Simulation summary

Compound  Space group  Case  Functional  Remark  Result
Al₃B₅N₈  No. 25  -  rev-vdW-DF2  -  ΔH_f -0.97 eV/atom
BaPbHf2O6  P4/mmm  at 7.5 GPa  r2SCAN+rVV10  doubtful  hole conductivity effective mass (directional harmonic mean) 1.549 mₑ